PET-MAD-S 1.6 (machine-learned potential) predicts that InGaAl6N8 (P3m1) has a volume of 11.2 Å³/atom.